{"compound": "NiSe2", "space_group": "No. 164", "system": "ultrathin sheet, 1 layer thick", "method": "HISS", "computed Eg [eV]": 0.58}
{"compound": "Sc3GeS2", "system": "(001) film, about 11 Å thick ({110} on the underlying cubic axes)", "method": "PBEsol", "computed Eg [eV]": 0.00}
{"compound": "ZnNiPd2Sc4", "space_group": "No. 166", "method": "HSE06", "computed Eg [eV]": 0.00}
{"compound": "Pd7Ti3", "space_group": "No. 12", "system": "(100) surface, 6.9 Å slab", "method": "HSE06", "computed Eg [eV]": 0.00}
{"compound": "ZrSrO3", "space_group": "No. 15", "system": "(001) surface, 11.1 Å slab", "method": "HSE06", "computed Eg [eV]": 4.75}
{"compound": "PbAgAsS3", "space_group": "No. 14", "system": "(001) surface, 10.9 Å slab", "method": "HISS+SOC", "computed Eg [eV]": 2.33}
{"compound": "CdSrBaAs2", "space_group": "No. 36", "system": "(100) surface, 6.7 Å slab", "method": "HSEsol", "computed Eg [eV]": 0.96}
{"compound": "Cu2InSi", "space_group": "P21/m", "method": "N12", "computed Eg [eV]": 0.00}
{"compound": "CsVAsPS7", "space_group": "P1", "method": "TM", "computed Eg [eV]": 0.56}
{"compound": "SnSrF6", "space_group": "No. 225", "system": "(001) surface, 17.5 Å slab", "method": "HSE06", "computed Eg [eV]": 7.44}
{"compound": "CuNa5N2", "space_group": "No. 139", "method": "vdW-DF-cx", "computed Eg [eV]": 0.00}
{"compound": "RhIrSr6C6P4N2", "space_group": "No. 6", "method": "r²SCAN+rVV10", "computed Eg [eV]": 0.29}
{"compound": "Sb2Te3", "space_group": "No. 164", "system": "ultrathin sheet, 1 layer thick", "lab value": "bulk Sb2Te3 (phase not stated): band gap = 0.3 eV (thermal gap, slowly crystallized samples; zero gap also reported)", "method": "r²SCAN+D3(BJ)", "computed Eg [eV]": 0.93}
{"compound": "Co3PdSiGe3", "space_group": "No. 8", "system": "(010) surface, 3.6 Å slab", "method": "HSE06", "computed Eg [eV]": 0.00}
{"compound": "CuPtLa3", "space_group": "No. 12", "system": "(010) surface, 4.0 Å slab", "method": "HSE06", "computed Eg [eV]": 0.00}
{"compound": "ZnCr4C2P", "space_group": "No. 187", "system": "(11-20) surface, 4.3 Å slab", "method": "r2SCAN", "computed Eg [eV]": 0.00}